Calculated properties

Calculations on MgGa2Te4 (space group I-4) with HSE06 yield a calculated minimum direct energy gap of 2.43 eV.
Calculations on TeBr (space group C2/m) with HSE06 yield a calculated minimum direct energy gap of 1.47 eV.
Calculations on CaTiF6 (space group Fm-3m) with r2SCAN0 yield a calculated minimum direct energy gap of 8.42 eV, a crystallographic density Dx of 2.43 g/cc and an E_hull (compound itself excluded from the hull) of -62 meV per atom.
Calculations on RbTaOF4 (space group C2) with r2SCAN+rVV10 yield a calculated minimum direct energy gap of 5.21 eV.